PET-OMAD-S (machine-learned potential) gives ZnPtSr2 in Amm2 a B_0 of 38 GPa. As measured, Mo2BC (Cmcm) has a band gap of 0 eV (a metal, no gap). HSE06 predicts that Mo2BC in Amm2 has a theoretical band gap of 0.00 eV. r²SCAN predicts that Li3H3I2ClBr3 in Cm (+0.5% biaxial strain in the (001) plane) has a static dielectric constant ε_0 of 5.0. PBEsol+U predicts that NiCuO2 in C2/m has a near-Fermi-level density of states (DOS, window half-width ≈ 0.4 eV) of 0.392 states/eV per atom, a near-E_F spin polarization of 96.76 % and a largest local magnetic moment (spin contribution) of 1.451 μB. GGA-PBEsol gives Cu2MgBaP2 in P-3m1 (-1% biaxial strain in the (11-20) plane) (remark: without LO-TO splitting) an ω_max(Γ) of 292 1/cm. PET-OMat-S+D3(BJ) (machine-learned potential) predicts that ZrSHCl in R3m (+2.4% uniaxial strain along [1-100], other dimensions held) has an E_strain of 4.946 meV/atom and a uniaxial normal stress (compression negative) of 3.862 GPa. PET-OMat-S (machine-learned potential) gives MnGa4 in Im-3m a cell volume per atom of 17.7 Å³/atom. HSE06 gives Pd3Pt6ScY2 in C2/m a cell volume per atom of 16.7 Å³/atom. AM05 gives AuAgO2 in Cmcm a near-Fermi-level density of states (DOS, window half-width ≈ 0.2 eV) of 0.062 states/eV per atom. GGA-PBEsol predicts that MgYSc2O in P4/mmm has a second-order elastic constant C33 of 170.0 GPa, a second-order elastic constant C44 of 60.99 GPa, an unscreened plasma energy averaged over polarisation directions of 2.954 eV, an intraband plasma frequency ω_p (E ∥ ab) of 2.874 eV, a free-carrier plasma energy in the c direction of 3.107 eV and a direction-averaged ρλ of 19.13 10⁻¹⁶ Ω m². MACE-MPA-0 (machine-learned potential) predicts that W2V3MoCr2 in I4mm has a G_H of 92.30 GPa, an aggregate Young's modulus Y (VRH) of 251.1 GPa, a maximum phonon frequency at Γ (simulation cell) of 316.4 1/cm, an E_mix (ref. WMo2Cr and WV2Cr, both P4mm) of -26.12 meV/atom, a Poisson's ratio (Hill) of 0.360 and a longitudinal sound speed in the polycrystalline material of 6.290 km/s. r2SCAN+SOC gives CoTi4P in I422 a near-Fermi-level density of states (DOS, window half-width ≈ 0.2 eV) of 1.221 states/eV per atom. PBEsol+D3(BJ)-ATM predicts that Sc2Mg2N2SO in I4/mmm has a hole effective mass (harmonic mean over directions) of 0.313 m_e, a G_H of 114.7 GPa, an aggregate Young's modulus Y (VRH) of 277.7 GPa, a maximum phonon frequency at Γ (simulation cell) of 590.6 1/cm, a Poisson's ratio (Hill) of 0.210 and a longitudinal sound speed in the polycrystalline material of 9.146 km/s. rVV10 predicts that PtPd2Se6 in R-3 has a formation energy from the elements of -0.29 eV/atom. Experimentally, MgSiO3 (enstatite, Pbca) at ambient pressure has a band gap of 8.8 eV (300 K, normal-incidence specular reflectance). HSE06 predicts that MgSiO3 in R3c (at 3 GPa) has a theoretical minimum direct band gap of 7.805 eV. GGA-PBEsol gives CaAu2SiS4 in Pmn2_1 a G_H of 13.01 GPa, an aggregate Young's modulus Y (VRH) of 35.43 GPa, a Poisson's ratio (Hill) of 0.362, a longitudinal sound speed in the polycrystalline material of 3.278 km/s and a speed of sound (shear waves, polycrystal) of 1.526 km/s.